Computed values

- LaC2 on top of c-BN (001): r2SCAN with HSE06 band edges (remark: this method failed its lab check) electron barrier 3.51 eV, hole barrier 2.27 eV
- P6_3/mmc Zr (0001)/R-3m KErTe2 (0001): r2SCAN+rVV10 with HSE06 band edges (remark: this method failed a lab check: a barrier's change between two metals on one substrate; 4f levels left out) electron barrier 1.82 eV, hole barrier -0.17 eV
- Cmcm ZrSi2 (021)/P2_1/c Pb2O3 (10-1): r2SCAN+rVV10 with HSE06 band edges (remark: this method failed a lab check: a barrier's change between two metals on one substrate) electron barrier 0.05 eV, hole barrier 1.94 eV
- NbSn2 on AlGaN2(10-10): r2SCAN with HSE06 band edges (remark: this method failed its lab check) electron barrier 1.65 eV, hole barrier 2.54 eV
- HfAl3 on top of SiGe (001): r2SCAN with HSE06 band edges (remark: this method failed its lab check) electron barrier 0.39 eV, hole barrier 0.64 eV
- V on ZnSe(001): r2SCAN with HSE06 band edges (remark: this method failed a lab check: a barrier's change between two contacts on one III–V crystal; this method failed a lab check: a barrier's change between two nitrides or other such compounds on Si or Ge) electron barrier 1.17 eV, hole barrier 1.12 eV
- P42/mnm IrO2(101) on P42/mbc PdSe(110): r2SCAN+rVV10 with HSE06 band edges (remark: this method failed a lab check: a barrier's change between two metals on one substrate) electron barrier 0.15 eV, hole barrier 0.75 eV
- Pnma MoGe2 (001)/P6_3/mmc MoTe2 (0001): r2SCAN+rVV10 with HSE06 band edges (remark: this method failed a lab check: a barrier's change between two metals on one substrate) electron barrier 0.28 eV, hole barrier 0.93 eV
- Cu3Au (111) on a Si3N4 (10−10) (β-silicon nitride structure) substrate: r2SCAN+rVV10 with HSE06 band edges electron barrier 3.48 eV
- ErPt3 on top of GaN (0001): r2SCAN with HSE06 band edges (remark: this method failed its lab check; 4f levels left out) electron barrier 1.36 eV, hole barrier 1.80 eV
- Ag3In on top of SiGe (001): r2SCAN with HSE06 band edges (remark: this method failed its lab check) electron barrier 0.80 eV, hole barrier 0.23 eV
- Pm-3m LiTl (110)/Pnma Sb2S3 (100): r2SCAN+rVV10 with HSE06 band edges (remark: this method failed a lab check: a barrier's change between two metals on one substrate) electron barrier 0.34 eV, hole barrier 1.44 eV
- V (110) on a HfO2 (210) (polar orthorhombic hafnia structure) substrate: r2SCAN+rVV10 with HSE06 band edges electron barrier 1.67 eV
- Pb (001) on a Li3PO4 (110) (lithiophosphate structure) substrate: r2SCAN+rVV10 with HSE06 band edges electron barrier 4.56 eV
- monolayer InSe on Cu(100): r2SCAN+rVV10 with HSE06 band edges (remark: this method failed a lab check: a barrier's change between two contacts, against spectra) electron barrier 0.249 eV, hole barrier 2.163 eV
- H_i at the CoSi2(111)/Si(111) interface, type B, 1.95×10¹⁴ atoms/cm²: DFT-HSE06 (remark: a lone dopant may differ; an idealized interface; the same calculation in r2SCAN failed its lab check) electron barrier 0.94 eV, hole barrier 0.22 eV